Computed values

(CH<sub>3</sub>)<sub>3</sub>CNH<sub>2</sub>(ads) → CH<sub>3</sub>C(CH<sub>2</sub>)(CH<sub>3</sub>)NH<sub>2</sub>(ads) + H(ads) on Rh(111) with 1.3 nm⁻² of preadsorbed hexafluoroacetylacetonate (1.57 nm² cell, hfac: hexafluoroacetylacetonate) was studied in rev-vdW-DF2, where its r(C···H) of the scissile bond in the transition structure equals 1.58 angstrom, its rigid-slab imaginary frequency at the first-order saddle point, given as a positive number equals 931 cm-1, its net Bader charge on the adsorbate in the activated complex equals 0.25 e and its ZPE correction to the forward barrier equals -0.17 eV.
the elementary reaction cyclo[C(CH<sub>2</sub>)CCHCHCH]_ads → cyclo[C(CH)CCHCHCH]_ads + H_ads over Si-terminated ZrSi<sub>2</sub>(021) (axis setting c < a < b) was studied in rev-vdW-DF2 (remark: the barrier may be far too high, as the path may not begin at the reactant's lowest pose), where its r(C···H) of the scissile bond in the transition structure equals 1.78 angstrom, its rigid-slab imaginary frequency at the first-order saddle point, given as a positive number equals 978 cm-1, its net Bader charge on the adsorbate in the activated complex equals -2.06 e and its ZPE correction to the forward barrier equals -0.19 eV.
the reaction CCHCH2O* + O* → CCHCHO* + OH* on Pt(111) was studied in rev-vdW-DF2, where its r(C···H) of the scissile bond in the transition structure equals 1.29 angstrom, its length of the forming H-O bond in the transition state equals 1.43 angstrom, its rigid-slab imaginary frequency at the first-order saddle point, given as a positive number equals 1158 cm-1, its net Bader charge on the adsorbate in the activated complex equals -0.96 e and its ZPE correction to the forward barrier equals -0.15 eV.
the reaction Ni(CH2CHCH2)(Cp)* → Ni(CH2CHCH)(Cp)* + H* on Ni/Si-terminated NiSi(111) precovered with 2.6 N(CH3)2 per nm² (A = 1.16 nm²) was studied in rev-vdW-DF2 (remark: the layer rearranges into a higher form than its reference, and a lower one may exist; the barrier may be too low, as DFT didn't follow the whole path), where its r(C···H) of the scissile bond in the transition structure equals 1.61 angstrom, its rigid-slab imaginary frequency at the first-order saddle point, given as a positive number equals 701 cm-1, its net Bader charge on the adsorbate in the activated complex equals -1.00 e and its ZPE correction to the forward barrier equals -0.17 eV.
Within rev-vdW-DF2, the cyclo[C(CHCH)CHCHCHCH](a) → cyclo[C(CHC)CHCHCHCH](a) + H(a) step on a Ni<sub>2</sub>Al<sub>3</sub>(10-11) slab with Al termination is found to have a r(C···H) of the scissile bond in the transition structure of 1.72 angstrom, a rigid-slab imaginary frequency at the first-order saddle point, given as a positive number of 826 cm-1, a net Bader charge on the adsorbate in the activated complex of -3.13 e and a ZPE correction to the forward barrier of -0.13 eV.
Within rev-vdW-DF2, the elementary step CH<sub>2</sub>CHCHC* + * → CHCHCHC* + H* on Ir(100) is found to have a r(C···H) of the scissile bond in the transition structure of 1.52 angstrom, a rigid-slab imaginary frequency at the first-order saddle point, given as a positive number of 781 cm-1, a net Bader charge on the adsorbate in the activated complex of -0.53 e and a ZPE correction to the forward barrier of -0.11 eV.
Within rev-vdW-DF2, transfer of an H atom from adsorbed Mo((CH<sub>3</sub>)<sub>3</sub>CN)2(N(CH<sub>3</sub>)<sub>2</sub>)2 to the Mo(321) surface, giving Mo(CH<sub>3</sub>C(CH<sub>2</sub>)(CH<sub>3</sub>)N)((CH<sub>3</sub>)<sub>3</sub>CN)(N(CH<sub>3</sub>)<sub>2</sub>)2* + H*, with 7.8 O atoms per nm² already adsorbed (A = 1.67 nm²) (remark: the layer rearranges into a higher form than its reference, and a lower one may exist) is found to have a r(C···H) of the scissile bond in the transition structure of 1.57 angstrom, a rigid-slab imaginary frequency at the first-order saddle point, given as a positive number of 1137 cm-1, a net Bader charge on the adsorbate in the activated complex of -1.46 e and a ZPE correction to the forward barrier of -0.17 eV.
Within rev-vdW-DF2, the reaction Co(EtCp)2* → Co(cyclo[C(CHCH3)CHCHCHCH])(EtCp)* + H* on Si-terminated CoSi2(111) precovered with 16.1 Si per nm² (1.49 nm² cell) is found to have a r(C···H) of the scissile bond in the transition structure of 1.93 angstrom, a rigid-slab imaginary frequency at the first-order saddle point, given as a positive number of 176 cm-1, a net Bader charge on the adsorbate in the activated complex of -0.73 e and a ZPE correction to the forward barrier of -0.20 eV.
the reaction CH<sub>3</sub>CHCH<sub>2</sub>* → CH<sub>2</sub>CHCH<sub>2</sub>* + H* on Si-terminated IrSi(011) (axes b < a < c) precovered with 5.1 Cl per nm² (A = 1.57 nm²) was studied in rev-vdW-DF2 (remark: the layer rearranges into a higher form than its reference, and a lower one may exist), where its r(C···H) of the scissile bond in the transition structure equals 1.43 angstrom, its rigid-slab imaginary frequency at the first-order saddle point, given as a positive number equals 643 cm-1, its net Bader charge on the adsorbate in the activated complex equals -0.23 e and its ZPE correction to the forward barrier equals -0.17 eV.